Calculated properties

## copper germanium selenide (Cu$_{2}$GeSe$_{3}$) (Cc, No. 9), (010)-oriented surface, d$_{slab}$ = 11.8 Å
PET-MAD-S 1.6 (machine-learned potential) results
specific surface energy: 0.39 J/m^2

## W$_{2}$Se$_{3}$S (Cm, No. 8), sheet, 2-layer stack
GLLB-SC results
remark: doubtful
m$_{e}$*: 0.51 mₑ

## CsCl-type CoFe(110) surface, d$_{slab}$ = 8.0 Å
DFT-PBEsol results
work function φ: 4.17 eV

## calcium cobalt nickel arsenide CaCoNiAs$_{2}$ (I-4m2, No. 119), (100)-oriented surface, d$_{slab}$ = 4.0 Å
DFT-PBEsol results
N(E) within ~0.2 eV of E$_{F}$: 0.647 states/eV per atom

## Al3AsSb2 (P3m1), neutral Sb-on-As antisite (site 2 of 2), 48-atom cell, from the pure elements
SevenNet-l3i5 (machine-learned potential) results
formation energy: 0.56 eV

## cubic zinc selenide
PBE+D3(BJ)+SOC results
theoretical electronic band gap: 1.36 eV
measured: band gap 2.67 eV (300 K, direct)

## In$_{8}$I$_{5}$Cl$_{3}$, sheet
DFT-PBE results
mean NN distance: 3.071 angstrom
out-of-plane distance between the outermost atoms: 3.574 angstrom
unit-cell edge length a: 13.60 angstrom
unit cell dimension b: 13.65 angstrom
mean I–neighbor distance (5 nearest neighbors): 3.403 angstrom
mean Cl–neighbor distance (5 nearest neighbors): 3.273 angstrom

## BiSbTe$_{3}$ (R3m, No. 160), sheet, 3-layer stack
PBE+D3(BJ) results
remark: doubtful
electron affinity χ: 4.33 eV

## CeIr2P2 (P4/nmm)
PET-OMat-S (machine-learned potential) results
average volume per atom: 16.6 Å3/atom

## MgScSe$_{2}$I (I-4m2, No. 119)
DFT-PBEsol results
unit-cell edge length a: 4.262 angstrom
unit-cell edge length c: 15.91 angstrom

## In3PAs2 (P3m1), (11-20) surface, 4.3 Å film
DFT (LDA) results
VBM depth below vacuum: 5.38 eV

## tungsten molybdenum silicide W$_{2}$MoSi$_{6}$ (C222, No. 21), neutral W-on-Si antisite defect (W$_{Si}$) (next to 3 Mo, 5 Si and 2 W), 36-atom cell, μ$_{i}$ = μ$_{i}$(pure element)
DFT-r2SCAN results
formation energy: 3.31 eV

## Au-In compound AuIn (P4/mmm, No. 123), (110)-oriented surface, d$_{slab}$ = 10.7 Å
DFT-PBE results
mean NN distance: 2.977 angstrom
vertical distance between the film's topmost and bottommost nuclei: 8.045 angstrom
smallest interatomic separation: 2.977 angstrom

## gallium aluminum phosphide Ga$_{4}$AlP$_{5}$ (Imm2, No. 44)
SevenNet-l3i5 (machine-learned potential) results
G$_{VRH}$: 39.51 GPa
aggregate Young's modulus Y (VRH): 101.0 GPa
Poisson's ratio (Voigt–Reuss–Hill average): 0.279
H$_{V}$ (empirical estimate): 5.966 GPa

## cadmium indium aluminum oxide CdInAlO$_{4}$ (R3m, No. 160), (11-20)-oriented surface, d$_{slab}$ = 8.3 Å
DFT-PBEsol results
theoretical electronic band gap: 1.27 eV

## W3MoSi8 (Immm)
TPSS results
N(E) within ~0.4 eV of E$_{F}$: 0.126 states/eV per atom